Simulation summary

| Formula | Case | Theory | Remark | Result |
|---|---|---|---|---|
| the reaction Ir(MeCp)(cod)* → Ir(cyclo[CCH2CH2CHCHCH2CH2CH])(MeCp)* + H* on Ir(111) precovered with 3.7 N per nm² | 1.61 nm² cell, cod: 1,5-cyclooctadiene | rev-vdW-DF2 | this method missed its lab check on clean surfaces' barriers; any barrier to entering the layer is left out | energy of the transition state relative to the gas-phase reactant -0.68 eV |
| Rh(acac)(CO)2(ads) → Rh(acac)(CO)(ads) + CO(ads) on Rh(111) at a precoverage of 11.4 Al nm⁻² | 1.57 nm² cell, acac: acetylacetonate | optB88-vdW//rev-vdW-DF2 | the same calculation in rev-vdW-DF2 missed its lab check on clean surfaces' barriers; the layer has a lower arrangement that the search missed; the surface itself rearranges; the search may have missed a lower arrangement of the layer | energy of the transition state relative to the gas-phase reactant -3.63 eV |
| reaction SiH3CH3* → CH3* + SiH3* on Si-terminated tetragonal MoSi2(112) precovered with 1.8 C6H6 per nm² | supercell area of 1.65 nm² | RPBE//rev-vdW-DF2 | - | energy of the transition state relative to the gas-phase reactant 2.09 eV |
| reaction Ti(N(CH3)2)2Cl2* → Ti(N(CH3)2)2Cl* + Cl* on Al-terminated Al3Ti(110) precovered with 17.1 H per nm² | supercell area of 1.4 nm² | r2SCAN+rVV10//rev-vdW-DF2 | the same calculation in rev-vdW-DF2 missed its lab check on clean surfaces' barriers; the barrier may be far too high, as the path may not begin at the reactant's lowest pose; the layer rearranges into a higher form than its reference, and a lower one may exist; the search may have missed a lower arrangement of the layer; any barrier to entering the layer is left out | energy of the transition state relative to the gas-phase reactant -0.79 eV |
| chd* → cyclo[CH2CHCHCHCHCH]* + H* on Ru(0001) at a C2H5 precoverage of 4.9 nm⁻² | 1.02 nm² cell, chd: 1,3-cyclohexadiene | r2SCAN+rVV10//rev-vdW-DF2 | the same calculation in rev-vdW-DF2 missed its lab check on clean surfaces' barriers; the layer has a lower arrangement that the search missed; the layer rearranges into a higher form than its reference, and a lower one may exist; the search may have missed a lower arrangement of the layer; any barrier to entering the layer is left out | energy of the transition state relative to the gas-phase reactant -0.87 eV |
| reaction Ni(CH2CHCH2)2* → Ni(CH2CHCH2)(CH2CHCH)* + H* on Si-terminated NiSi2(111) precovered with 5.2 CH2CHCH2 per nm² | supercell area of 1.15 nm² | optB88-vdW//rev-vdW-DF2 | the same calculation in rev-vdW-DF2 missed its lab check on clean surfaces' barriers; the layer has a lower arrangement that the search missed; the layer rearranges into a higher form than its reference, and a lower one may exist; the search may have missed a lower arrangement of the layer; any barrier to entering the layer is left out | energy of the transition state relative to the gas-phase reactant 1.08 eV |
| dissociation of adsorbed MoO2I2 into adsorbed MoO2I and I on CO-precovered Mo(110) (10.7 CO per nm²) | supercell area of 1.12 nm² | optB88-vdW//rev-vdW-DF2 | the same calculation in rev-vdW-DF2 missed its lab check on clean surfaces' barriers; the barrier may be too high, as the path starts above the reactants' lowest state; the saddle has no imaginary mode on a rigid slab; the layer rearranges into a higher form than its reference, and a lower one may exist | energy of the transition state relative to the gas-phase reactant -0.14 eV; energy of the transition state less that on the clean surface, both relative to the gas 5.71 eV |
| reaction Si2Cl6* → SiCl2SiCl3* + Cl* on Si-terminated IrSi(011) (axes b < a < c) precovered with 2.5 CH2CHCH2 per nm² | supercell area of 1.57 nm² | RPBE//rev-vdW-DF2 | the barrier may be too high, as the path starts above the reactants' lowest state | energy of the transition state relative to the gas-phase reactant 2.22 eV; energy of the transition state less that on the clean surface, both relative to the gas 0.71 eV |
| the reaction Ni(tmeda)Cl2* → Ni(CH3N(CH2)CH2CH2N(CH3)CH3)Cl2* + H* on Al/Ni-terminated NiAl(110) precovered with 7.3 CH3 per nm² | 1.64 nm² cell, tmeda: tetramethylethylenediamine | rev-vdW-DF2 | this method missed its lab check on clean surfaces' barriers; any barrier to entering the layer is left out; further bonds break past the saddle | energy of the transition state relative to the gas-phase reactant 0.17 eV |
| the reaction Ru(C6H6)(chd)* → Ru(chd)* + C6H6* on Al/Ru-terminated RuAl(110) | chd: 1,3-cyclohexadiene | RPBE//rev-vdW-DF2 | the path may rise further; only an estimate, as no saddle converged | energy of the transition state relative to the gas-phase reactant 2.21 eV |
| elementary step Si3H8* → SiH3SiHSiH3* + H* on the Si termination of NbSi2(10-12) at 16.9 nm⁻² Nb precoverage | supercell area of 1.53 nm² | r2SCAN+rVV10//rev-vdW-DF2 | the same calculation in rev-vdW-DF2 missed its lab check on clean surfaces' barriers; the surface itself rearranges; the layer rearranges into a lower form than its reference; the layer is metastable; only an estimate, as no saddle converged; a reactant or product has no intact minimum | energy of the transition state relative to the gas-phase reactant -2.78 eV; energy of the transition state less that on the clean surface, both relative to the gas -1.31 eV |
| reaction Ti(N(CH3)2)3(Cp)* → Ti(N(CH3)2)3* + (Cp)* on Si-terminated C54-TiSi2(111) precovered with 8.8 Si per nm² | supercell area of 1.82 nm² | RPBE//rev-vdW-DF2 | the search may have missed a lower arrangement of the layer | energy of the transition state relative to the gas-phase reactant 1.46 eV; energy of the transition state less that on the clean surface, both relative to the gas -0.34 eV |
| elementary step SiH3N(CH3)2* → SiH2N(CH3)2* + H* on the Si termination of Mo3Si(110) at 14.8 nm⁻² F precoverage | supercell area of 1.35 nm² | r2SCAN+rVV10//rev-vdW-DF2 | the same calculation in rev-vdW-DF2 missed its lab check on clean surfaces' barriers; the surface itself rearranges; counts from the reactant's rearranged layer; the top may be too high, as its layer is in a higher form than the reactant's; may include a further rebuilding of the surface; any barrier to entering the layer is left out; the saddle is mainly another motion than the bond's breaking | energy of the transition state relative to the gas-phase reactant 0.12 eV |